First-principles data

crystal & space group & case & theory & remark & calculated Eg [eV] \\
\hline
orthorhombic SrCaSi & Pnma, no. 62 & (010)-oriented surface, 7.3 Å film & DFT (PBEsol) & doubtful: the gap is so narrow that the bands may be crossed or inverted & 0.1 \\